Compound, System, Method, Remark, Result
"MoSi₂(112) surface reaction MoO₂Cl₂* → MoOCl₂* + O* (tetragonal structure, Si-terminated slab, 16.9 at./nm² of preadsorbed Si)", periodic surface cell of 1.24 square nanometres, rev-vdW-DF2, "this method missed its lab check on clean surfaces' barriers; the layer has a lower arrangement that the search missed; the saddle has no imaginary mode on a rigid slab; the surface itself rearranges; counts from the reactant's rearranged layer; the top may be too high, as its layer is in a higher form than the reactant's; the clean surface was searched harder than the layer; the saddle is mainly another motion than the bond's breaking; further bonds break past the saddle", "transition-state destabilisation relative to the clean surface, both energies referenced to the gas (positive = less stable) 0.41 eV"
amorphous oxide of Ga and Zn in the atomic ratio 1:5, "Zn atom (bonded to 4 O at 1.86 to 2.06 Å), non-defective cell, melt-quench realization 2", r²SCAN, such values missed their lab check; a learned potential made the glass, nuclear quadrupole coupling constant C_Q of ⁶⁷Zn 26.9 MHz; η_Q 0.39